First-principles data

Pd-Au compound Pd8Au (space group I4/mmm, #139); DFT (r2SCAN); DOS within ~0.2 eV of EF 1.872 states/eV per atom
Co-Au-Ag-Sn compound CoAuAgSn2 (space group P3m1, #156); DFT (r2SCAN); DOS within ~0.2 eV of EF 0.348 states/eV per atom; spin polarization near the Fermi level -21.64 %; largest atomic spin magnetic moment 0.558 Bohr magnetons